Relaxed structures from a DFT study of Co(iPr-amd)2 adsorbed on Si-terminated CoSi2(111) precovered with 6.1 H per nm²

They can include metastable forms and reference structures, such as a clean host or a free molecule. Learned potentials proposed many of the starting structures, and made any amorphous part.

A slab (C16Co49H43N4Si96, net moment 2.1 μB), relaxed in rev-vdW-DF2 with the first 72 atoms held:
208
Lattice="13.1029 0 0 -6.5515 11.3475 0 0 0 30" pbc="T T F"
Si 4.368 0 6
Si 10.919 0 6
Si 1.092 1.891 6
Si 7.643 1.891 6
Si -2.184 3.783 6
Si 4.368 3.783 6
Si 1.092 5.674 6
Si 7.643 5.674 6
Si -2.184 7.565 6
Si 4.368 7.565 6
Si -5.46 9.456 6
Si 1.092 9.456 6
Co 2.184 0 6.772
Co 8.735 0 6.772
Co -1.092 1.891 6.772
Co 5.46 1.891 6.772
Co 2.184 3.783 6.772
Co 8.735 3.783 6.772
Co -1.092 5.674 6.772
Co 5.459 5.674 6.772
Co -4.368 7.565 6.772
Co 2.184 7.565 6.772
Co -1.092 9.456 6.772
Co 5.459 9.456 6.772
Si 0 0 7.544
Si 6.551 0 7.544
Si 3.276 1.891 7.544
Si 9.827 1.891 7.544
Si 0 3.783 7.544
Si 6.551 3.783 7.544
Si -3.276 5.674 7.544
Si 3.276 5.674 7.544
Si 0 7.565 7.544
Si 6.551 7.565 7.544
Si -3.276 9.456 7.544
Si 3.276 9.456 7.544
Si 2.184 0 9.088
Si 8.735 0 9.088
Si -1.092 1.891 9.088
Si 5.46 1.891 9.088
Si 2.184 3.783 9.088
Si 8.735 3.783 9.088
Si -1.092 5.674 9.088
Si 5.459 5.674 9.088
Si -4.368 7.565 9.088
Si 2.184 7.565 9.088
Si -1.092 9.456 9.088
Si 5.459 9.456 9.088
Co 0 0 9.861
Co 6.551 0 9.861
Co 3.276 1.891 9.861
Co 9.827 1.891 9.861
Co 0 3.783 9.861
Co 6.551 3.783 9.861
Co -3.276 5.674 9.861
Co 3.276 5.674 9.861
Co 0 7.565 9.861
Co 6.551 7.565 9.861
Co -3.276 9.456 9.861
Co 3.276 9.456 9.861
Si 4.368 0 10.633
Si 10.919 0 10.633
Si 1.092 1.891 10.633
Si 7.643 1.891 10.633
Si -2.184 3.783 10.633
Si 4.368 3.783 10.633
Si 1.092 5.674 10.633
Si 7.643 5.674 10.633
Si -2.184 7.565 10.633
Si 4.368 7.565 10.633
Si -5.46 9.456 10.633
Si 1.092 9.456 10.633
Si 0.004 0.011 12.181
Si 6.571 0.002 12.174
Si 3.284 1.897 12.176
Si 9.848 1.893 12.174
Si 0.001 3.793 12.179
Si 6.556 3.779 12.176
Si -3.274 5.68 12.172
Si 3.263 5.68 12.173
Si 0.005 7.576 12.166
Si 6.541 7.567 12.166
Si -3.276 9.46 12.173
Si 3.28 9.464 12.173
Co 1.095 1.907 12.938
Co 7.665 1.89 12.948
Co 4.365 3.798 12.948
Co 7.637 5.674 12.942
Co -2.178 7.576 12.944
Co -5.461 9.456 12.937
Co -2.171 11.341 12.936
Co 10.927 0.005 12.961
Co -2.177 3.786 12.953
Co 1.086 5.685 12.97
Co 4.357 7.566 12.957
Co 1.101 9.464 12.968
Si 2.18 0.013 13.697
Si 8.759 0.01 13.739
Si -1.074 1.894 13.748
Si 5.473 1.895 13.686
Si 2.175 3.785 13.729
Si 8.749 3.783 13.715
Si -1.099 5.677 13.725
Si 5.453 5.674 13.714
Si -4.373 7.573 13.7
Si 2.173 7.568 13.735
Si -1.083 9.463 13.719
Si 5.462 9.466 13.715
Si 1.077 1.901 15.248
Si 7.67 1.89 15.236
Si -2.147 3.743 15.24
Si 4.365 3.789 15.224
Si 7.627 5.638 15.195
Si -2.205 7.589 15.2
Si 4.365 7.553 15.214
Si -5.463 9.501 15.224
Si 1.097 9.485 15.239
Si -2.181 11.322 15.213
Si 10.992 0.019 15.263
Si 1.065 5.624 15.258
Co 2.155 0.021 16.012
Co 5.453 1.894 15.998
Co 8.755 0.045 16.124
Co -1.042 1.9 16.108
Co 2.162 3.794 16.113
Co 8.737 3.807 16.098
Co -1.102 5.693 16.11
Co 5.457 5.675 16.134
Co 2.201 7.583 16.147
Co 8.722 7.572 16.074
Co -1.085 9.453 16.137
Co 5.461 9.456 16.074
Si 9.812 5.684 16.525
Si 6.529 0.059 16.626
Si 3.305 1.85 16.611
Si 6.527 3.74 16.624
Si 3.27 5.668 16.598
Si 0.004 7.553 16.585
Si 6.569 7.579 16.563
Si -3.309 9.521 16.606
Si 3.294 9.483 16.572
Si 9.891 1.925 16.795
Si -0.014 3.82 16.924
Si 0.014 0.034 17.006
H 2.638 3.172 17.489
H 8.994 3.295 17.539
H -1.867 5.754 17.502
H 5.867 6.358 17.54
H 9.091 6.945 17.489
H 5.811 8.768 17.482
H 2.619 10.703 17.531
H 1.431 7.58 17.555
H -0.7 8.762 17.556
Co 11.496 2.111 18.492
H -5.105 9.468 18.617
H 2.382 0.539 18.789
N -0.162 3.684 18.801
N 6.501 10.951 18.867
H 8.114 0.627 18.991
H 1.492 2.477 19.02
H 8.505 5.117 19.021
H 2.202 5.002 19.058
H 0.069 6.264 19.3
C -5.416 10.193 19.395
N 10.992 0.496 19.517
H 8.838 2.147 19.513
C -1.098 4.486 19.522
H 5.447 8.653 19.54
H 3.795 9.248 19.514
C 5.261 10.807 19.462
C 1.012 3.252 19.636
C -4.27 11.186 19.625
N -2.207 3.862 19.73
H -3.314 10.642 19.703
C 8.571 1.138 19.847
H -3.608 6.398 19.77
C 2.047 4.347 19.926
C 4.797 9.439 19.93
C 8.942 5.468 19.966
C -0.695 5.862 19.977
H -1.548 6.551 19.989
H 3.015 3.876 20.16
C 9.783 0.375 20.372
H 2.924 10.669 20.448
H 2.116 0.392 20.561
H 7.81 1.216 20.64
C 9.814 4.383 20.603
H 7.026 8.459 20.641
H 8.115 5.71 20.652
C 7.537 9.424 20.719
H -0.108 1.745 20.76
H 9.157 3.515 20.753
H 1.761 4.965 20.789
C 0.555 2.602 20.943
H -0.269 5.829 20.992
H 4.729 9.342 21.023
H -4.55 9.218 21.088
H 1.436 2.252 21.501
H 7.033 10.037 21.484
H 0.026 3.323 21.586
C 10.182 0.841 21.78
H 10.523 1.885 21.754
C 10.297 4.793 22.002
H -2.331 5.783 22.015
H 11.007 0.23 22.18
H -2.098 4.06 22.414
H 9.328 0.766 22.47
H 9.428 4.836 22.675
